Calculated properties

Q: What does DFT (r2SCAN) give for a (100) slab of intermetallic Fe13Ga3 (#38) (remark: on the first side of (100), next to Fe and Ga)?
A: The barrier to splitting adsorbed N2 in r2SCAN is 1.95 eV, the barrier to splitting gaseous N2 in r2SCAN is 1.67 eV, the energy of N2's fragments side by side in r2SCAN is 1.20 eV and the transition-state energy for splitting N2 in r2SCAN is 1.669 eV.

Q: What does DFT (r2SCAN) give for a (001) slab of intermetallic Ca4AuZn3 (#25) (remark: on the first side of (001), next to Ca and Zn)?
A: The barrier to splitting adsorbed N2 in r2SCAN is 1.07 eV, the barrier to splitting gaseous N2 in r2SCAN is 0.48 eV, the energy of N2's fragments side by side in r2SCAN is -1.77 eV and the transition-state energy for splitting N2 in r2SCAN is 0.479 eV.

Q: What does DFT (r2SCAN) give for a (010) slab of intermetallic Ca3Zn3Ga2 (#63) (remark: on (010), next to Ca, Ga and Zn)?
A: The barrier to splitting adsorbed N2 in r2SCAN is 1.25 eV, the barrier to splitting gaseous N2 in r2SCAN is 0.78 eV, the energy of N2's fragments side by side in r2SCAN is -1.91 eV and the transition-state energy for splitting N2 in r2SCAN is 0.779 eV.

Task: estimate the DFT (r2SCAN) result for a (210) slab of molybdenum rhodium phosphide MoRhP (#62) (remark: on (210), next to Mo and P).
Answer: barrier to splitting adsorbed N2 in r2SCAN 2.00 eV, barrier to splitting gaseous N2 in r2SCAN 1.13 eV, energy of N2's fragments side by side in r2SCAN -0.53 eV and transition-state energy for splitting N2 in r2SCAN 1.130 eV

Q: What does DFT (r2SCAN) give for a (010) slab of intermetallic YPdCd2 (#63) (remark: on (010), next to Cd and Y)?
A: The barrier to splitting adsorbed N2 in r2SCAN is 0.89 eV, the energy of N2's fragments side by side in r2SCAN is -1.13 eV and the transition-state energy for splitting N2 in r2SCAN is 0.094 eV.

Task: estimate the DFT (r2SCAN) result for a (110) slab of intermetallic Ru5ZnSn4 (#123) (remark: on (110), next to Ru and Zn).
Answer: barrier to splitting adsorbed N2 in r2SCAN 2.66 eV, barrier to splitting gaseous N2 in r2SCAN 1.71 eV and transition-state energy for splitting N2 in r2SCAN 1.714 eV

Task: estimate the DFT (r2SCAN) result for a (010) slab of intermetallic FeCo6 (#12) (remark: on (010), next to Co and Fe).
Answer: barrier to splitting adsorbed N2 in r2SCAN 1.74 eV, barrier to splitting gaseous N2 in r2SCAN 1.44 eV, energy of N2's fragments side by side in r2SCAN -0.52 eV and transition-state energy for splitting N2 in r2SCAN 1.436 eV

Task: estimate the DFT (r2SCAN) result for a (10-10) slab of manganese iron germanide Mn3Fe3Ge2 (#187) (remark: on the MnGe side of (10−10), next to Fe, Ge and Mn).
Answer: barrier to splitting adsorbed N2 in r2SCAN 1.39 eV, barrier to splitting gaseous N2 in r2SCAN 1.11 eV and transition-state energy for splitting N2 in r2SCAN 1.115 eV

Q: What does DFT (r2SCAN) give for the (100) surface of Ti6PtZn (Pm-3) (remark: on the Ti2Zn side of (100), next to Ti)?
A: The barrier to splitting adsorbed N2 in r2SCAN is 0.17 eV and the energy of N2's fragments side by side in r2SCAN is -4.52 eV.

Q: What does DFT (r2SCAN) give for the (201) surface of Y4BSe3 (Cmmm) (remark: on (201), next to B and Y)?
A: The barrier to splitting adsorbed N2 in r2SCAN is 0.11 eV and the energy of N2's fragments side by side in r2SCAN is -3.91 eV.

Task: estimate the DFT (r2SCAN) result for a (111) slab of intermetallic Co7Pt (#225) (remark: on the Co side of (111), next to Co).
Answer: barrier to splitting adsorbed N2 in r2SCAN 1.81 eV, barrier to splitting gaseous N2 in r2SCAN 1.32 eV, energy of N2's fragments side by side in r2SCAN 0.99 eV and transition-state energy for splitting N2 in r2SCAN 1.325 eV

Q: What does DFT (r2SCAN) give for the (110) surface of Co2NbGa (Fm-3m) (remark: on (110), next to Co and Nb)?
A: The barrier to splitting adsorbed N2 in r2SCAN is 1.21 eV, the energy of N2's fragments side by side in r2SCAN is -4.14 eV and the transition-state energy for splitting N2 in r2SCAN is -0.301 eV.